First-principles data

| compound | space group | method | remark | result |
|---|---|---|---|---|
| ScPtGa | Pnma | RPBE + Boltzmann transport | the same calculation in r2SCAN missed its lab check | phonon-limited resistivity at 295 K (along a) 23.1 μΩ cm; phonon-limited resistivity at 295 K (along b) 29.7 μΩ cm; phonon-limited resistivity at 295 K (along c) 45.9 μΩ cm; phonon-limited resistivity at 295 K (averaged over directions) 30.4 μΩ cm |
| niobium | - | PBEsol + Boltzmann transport | - | phonon-limited resistivity at 295 K 15.8 μΩ cm; phonon-limited resistivity at 373 K 20.2 μΩ cm |